harmonic transition-state theory on optB88-vdW//rev-vdW-DF2 predicts that the reaction Ru(cymene)* + O* → Ru(cyclo[C(CH(CH3)2)CHCHC(CH2)CHCH])* + OH* on Ru(0001) (cymene: p-cymene) (remark: the same calculation in rev-vdW-DF2 missed its lab check on barriers; an adsorbate's ring lies on the surface, and has nearly left its metal; no saddle, and the path may rise further) has a log10 kb (s⁻¹ per site, unit coverages) at 300 °C of 4.2. RPBE//rev-vdW-DF2 predicts that the rearrangement of Hf(NH2)I3* into Hf(HI)(NH)I2* on the Hf/N termination of HfN(100) has an intrinsic activation energy of the surface step, from the adsorbed reactant of 2.51 eV. LAK on r2SCAN geometries gives a Zn atom (bonded to 5 O; 3.86 Å from the defect) at an O vacancy with one H 2.5 Å away (charge -1; as H on metal; the missing O was bonded to 1 In and 3 Zn; the metals nearest to the vacant site are Zn at 1.5 Å, Zn at 1.7 Å, In at 2.1 Å, Zn at 2.1 Å and Zn at 3.1 Å) in amorphous In-Zn-O with In:Zn = 1:3 (remark: such values missed their lab check; a learned potential made the glass; it may ionize in a larger cell; metals trap two of the electrons, and in HSE06 such forms are almost never as stable as charge +1; the sign means little, as η is near 1) a ⁶⁷Zn NMR quadrupolar coupling parameter C_Q of 12.3 MHz. ωB97M-V//r2SCAN+rVV10 with a CCSD(T) cluster correction predicts that the reaction O-SbCl2* + H2S → O-SbCl(SH)* + HCl (co-reactant's ligand exchange; following O-H* + SbCl3 → O-SbCl2* + HCl; the grafted Sb is bonded to one O of the surface) on α-cristobalite SiO2(101) with 4.9 Q3 silanols (single Si-OH) per nm² (1.63 nm² surface cell) (remark: not checked against measurements) has an adsorption energy before reaction, E(adsorbed) − E(separated) of -0.44 eV, an energy of reaction between isolated reactants and isolated products of 0.32 eV, an energy change from separated reactants to products still adsorbed on the surface of 0.21 eV and an energy needed to release the adsorbed product into the gas phase of 0.11 eV.